Computed values

According to CHGNet 0.3.0 (machine-learned potential), In3 P2 Sb1 in Imm2 has a volume of 29.1 Å³/atom.